silanol-terminated SiO2 (α-cristobalite, (101) face) with 4.9 single ≡Si–OH sites per nm², C atom (bonded to 3 H and Al; one of 4 alike) of intact adsorbed [AlMe2Cl]2, surface concentration Γ = 0.61 nm⁻² by r2SCAN+rVV10 (remark: partly dissociated, with a bond stretched by over 18%) => C-H bond distance 1.09 Å, C-Al bond distance 1.94 Å, height above the topmost non-hydrogen atom of the adsorbate-free surface 4.3 Å